bare (110) surface of RuO<sub>2</sub>, ordered monolayer of the alcohol C12H26O (R-OH → RO* + H*, R = dodecyl, H* on a surface anion), 3.4 molecules/nm², 2 per cell; BEEF-vdW on rev-vdW-DF2 geometries (remark: not checked against measurements; r2SCAN+rVV10's magnetism here may be an artefact); work function Φ of the uncoated substrate 5.79 eV
(110) face of bare copper, ordered monolayer of the phosphonic acid C8H19O3P (R-PO(OH)2 → RPO3H* + ½ H2, R = octyl), 3.19 molecules/nm², 2 per cell; optB88-vdW on rev-vdW-DF2 geometries (remark: not checked against measurements; noisy by about 0.05 eV); work function Φ of the uncoated substrate 4.76 eV
(111) face of bare iridium, ordered monolayer of the phosphonic acid C6H7O3P (R-PO(OH)2 → RPO3* + H2, R = phenyl), 3.93 molecules/nm², 2 per cell; rev-vdW-DF2 (remark: not checked against measurements); work function Φ of the uncoated substrate 5.80 eV
(111) face of bare silver, ordered monolayer of the thiol C11H22S (R-SH → RS* + ½ H2, R = undec-10-enyl), 3.97 molecules/nm², 2 per cell; BEEF-vdW on rev-vdW-DF2 geometries (remark: not checked against measurements); work function Φ of the uncoated substrate 4.67 eV
bare W(110), ordered monolayer of the phosphonic acid C6H2F5O3P (R-PO(OH)2 → RPO3H* + ½ H2, R = pentafluorophenyl), 3.54 molecules per nm², 2 per cell; optB88-vdW on rev-vdW-DF2 geometries (remark: not checked against measurements; noisy by about 0.05 eV); work function Φ of the uncoated substrate 5.06 eV
(110) face of bare tantalum, ordered monolayer of the alcohol C12H26O (R-OH → RO* + ½ H2, R = dodecyl), 4.35 molecules/nm², 1 per cell; optB88-vdW on rev-vdW-DF2 geometries (remark: not checked against measurements; noisy by about 0.05 eV); work function Φ of the uncoated substrate 4.99 eV
bare Al(111), ordered monolayer of the amine C10H6F17N (R-NH2 → RNH2*, R = 1H,1H,2H,2H-perfluorodecyl), 3.63 molecules per nm², 1 per cell; optB88-vdW on rev-vdW-DF2 geometries (remark: not checked against measurements; noisy by about 0.05 eV); work function Φ of the uncoated substrate 4.23 eV
(111) face of bare gold, ordered monolayer of the amine C6H7N (R-NH2 → RNH2*, R = phenyl), 4.58 molecules/nm², 2 per cell; optB88-vdW on rev-vdW-DF2 geometries (remark: not checked against measurements; noisy by about 0.05 eV; without the herringbone reconstruction); work function Φ of the uncoated substrate 5.48 eV
bare β-Mo<sub>2</sub>N-type tetragonal W<sub>2</sub>N(001), ordered monolayer of the carboxylic acid C7H6O2 (R-COOH → RCOO* + ½ H2, R = phenyl), 3.64 molecules/nm², 2 per cell; rev-vdW-DF2 (remark: not checked against measurements); work function Φ of the uncoated substrate 4.23 eV
bare θ-TaN(0001), ending in Ta, ordered monolayer of the carboxylic acid C13H26O2 (R-COOH → RCOO* + ½ H2, R = dodecyl), 3.84 molecules per nm², 2 per cell; BEEF-vdW on rev-vdW-DF2 geometries (remark: not checked against measurements); work function Φ of the uncoated substrate 5.25 eV
bare CoSi2(111), ending in a Si-Co-Si trilayer, ordered monolayer of the amine C8H19N (R-NH2 → RNH2*, R = octyl), 4.1 molecules/nm², 2 per cell; optB88-vdW on rev-vdW-DF2 geometries (remark: not checked against measurements; noisy by about 0.05 eV); work function Φ of the uncoated substrate 5.32 eV